Calculated properties

Compound, Symmetry, Case, Theory, Vacuum work function [eV]
Ba4YPt3O12, C2/m, "(010)-oriented surface, outermost layer 2 O, subsurface 2 O and Ba4YPt3O4", r2SCAN, 5.10
GdV2Al20, Fd-3m, "(110)-oriented surface, outermost layer half a plane of VAl, subsurface 2 Al", r2SCAN, 4.25
CaNiZnSi2, I-4m2, "(001) surface, ending in half a plane of Ca over Si", r2SCAN, 2.55
ε-Fe2N, P-31m, "(11-21) surface, ending in N over 3 Fe", r2SCAN, 4.60
Mn3Co20B6, Fm-3m, "(100)-oriented surface, outermost layer B, subsurface 2 Mn", r2SCAN, 4.12
NiPd3, P4/mmm, "(100) surface, ending in half a plane of Pd over NiPd", r2SCAN, 4.69
Sr2Bi2Ti2OF2, I4/mmm, "(001)-oriented surface, outermost layer half a plane of Sr, subsurface 2 F", r2SCAN, 2.12
Y2NiPt3Ge4, P-4m2, "(001)-oriented surface, outermost layer Pt, subsurface 2 Ge", r2SCAN, 4.79
beta-MgPd3, Pm-3m, "(100)-oriented surface, outermost layer 2 Pd, subsurface MgPd", r2SCAN, 4.95
α-Fe6Ga5, -, "(110)-oriented surface, outermost layer half a plane of Ga, subsurface Fe", r2SCAN, 4.24
MgRh3Al2, P4/mmm, "(001)-oriented surface, outermost layer Rh, subsurface Al", r2SCAN, 4.09
Cr3RhN, Pm-3m, "(100)-oriented surface, outermost layer CrRh, subsurface Cr2N", r2SCAN, 4.06
Ta4GaC3, P63/mmc, "(10-10)-oriented surface, outermost layer Ga (out of Ta2GaC2), subsurface 2 Ta (out of Ta4C2), 2 C (out of Ta2GaC2), Ta2Ga (out of Ta2GaC2), Ta2C2 (out of Ta4C2), Ta2C2 (out of Ta2GaC2) and Ta2GaC2", r2SCAN, 3.74
Ho5Mg24, I-43m, "(211)-oriented surface, outermost layer Mg, subsurface 2 Mg", r2SCAN, 3.55
Y5SbTe5, C2/m, "(001)-oriented surface, outermost layer half a plane of Te, subsurface YTe", r2SCAN+rVV10, 3.94
Ti6AuGa, Pm-3, "(111)-oriented surface, outermost layer 3 Ti, subsurface Ga", r2SCAN, 3.39
CuGeAsTe, R3m, "(01-12)-oriented surface, outermost layer AsTe, subsurface CuGe", r2SCAN+rVV10, 5.48
Eu3Pd4As4, Pmmm, "(112)-oriented surface, outermost layer As, subsurface As and EuPd", r2SCAN, 3.81
HfZr2IrAu2Al3, Amm2, "(100)-oriented surface, outermost layer Au2Al3, subsurface HfZr2Ir", r2SCAN, 4.72
AuSnIrS3, Cmcm, "(011) surface, ending in S over S and SnS", r2SCAN, 5.34
Heusler ScCu2Ga, Fm-3m, "(111) surface, ending in Sc over Cu", r2SCAN, 2.81
G-phase Zr6Co7Al16, -, "(111)-oriented surface, outermost layer 3 Al, subsurface Co4Al2", r2SCAN, 4.46
cubic Laves phase TaCr2, -, "(110)-oriented surface, outermost layer half a plane of Cr, subsurface TaCr", r2SCAN, 4.38
LaIr3Ge2, P6/mmm, "(10-10)-oriented surface, outermost layer Ge, subsurface 2 Ir", r2SCAN, 4.87